Calculated properties

## LaScO2Se (Cmcm), +1.2% uniaxial strain along [100]
AM05 results
theoretical bandgap: 2.08 eV

## tetragonal barium strontium scandium oxide (BaSr2Sc2O6) (No. 139)
SCAN+rVV10 results
theoretical smallest valence-to-conduction band gap at the same k-point: 2.254 eV

## K2MnCl4Br2 (I4/mmm), +2.4% uniaxial strain along [001]
GGA-PBEsol results
mean lateral strain ε_lat: -0.736 %

## Sr3Al3Si2SbO14 (P321), +1.5% biaxial strain in the (0001) plane
HSE results
cell volume per atom: 13.0 Å3/atom

## orthorhombic Mo-Al compound MoAl (No. 51)
HSE results
electronic DOS in a window of about ±0.2 eV centered on the Fermi energy: 0.461 states/eV per atom
average Fermi velocity: 5.553 10⁵ m/s

## cubic Ca2NF (No. 227)
PET-MAD-S 1.6 (machine-learned potential) results
Hill-averaged shear modulus G_H: 51.85 GPa
polycrystalline Young's modulus (Hill): 125.8 GPa
c11: 130.4 GPa
c12: 44.65 GPa
c44: 58.88 GPa
ν_H: 0.214

## tetragonal potassium copper gold iodide (K2CuAuI6) (No. 139)
r²SCAN results
remark: doubtful: two programs disagree under PBEsol
R(589 nm): 17.72 %
index of refraction at 589 nm: 1.310
imaginary part of the refractive index at 589 nm: 1.016

## defect chalcopyrite Ga2HgSe4
MACE-MPA-0 (machine-learned potential) results
cell volume per atom: 27.4 Å3/atom

## SnVF5 (Immm), spins alternating (001) planes
r²SCAN results
length of lattice vector a: 3.911 Å
cell length b: 6.898 Å
c-axis lattice parameter: 8.439 Å
ρ_calc: 3.861 g/cc
nearest-neighbor distance averaged over all atoms: 1.991 Å

## Cu4Cd3SnBi4 (P-43m)
PET-OMAD-S (machine-learned potential) results
formation energy from the elements: 0.07 eV per atom

## orthorhombic Sn2InAl2PtSr3 (No. 38)
r²SCAN results
cell volume per atom: 26.1 Å3/atom

## rhombohedral strontium vanadium fluoride (SrVF6) (No. 166)
DFT-LDA results
remark: doubtful: it includes the strain energy of another functional's geometry
formation energy from the elements: -3.48 eV per atom

## hexagonal La-Pd-Ni-Pb compound La2PdNiPb2 (No. 187)
HSE results
theoretical bandgap: 0.00 eV

## hexagonal cesium yttrium sulfide (CsYS2) (No. 194)
GGA-PBEsol results
Hill-averaged shear modulus G_H: 26.92 GPa
polycrystalline Young's modulus (Hill): 67.46 GPa
c11: 80.35 GPa
c12: 27.48 GPa
c13: 25.98 GPa

## monoclinic C4H7BrINTe2 (No. 9), 9 GPa
HSE results
length of lattice vector a: 15.80 Å
cell length b: 5.716 Å
c-axis lattice parameter: 11.44 Å
ρ_calc: 4.574 g/cc
nearest-neighbor distance averaged over all atoms: 1.433 Å
distance from iodine to the closest atom in its first coordination shell: 2.665 Å

## monoclinic Ru-Cu-Al compound Ru4Cu3Al3 (No. 8), (001) plane strained biaxially by +1.6%, remaining dimensions unchanged
r²SCAN results
nearest-neighbor distance averaged over all atoms: 2.578 Å
distance from ruthenium to the closest atom in its first coordination shell: 2.579 Å
longest Ru bond length in the first coordination shell: 2.936 Å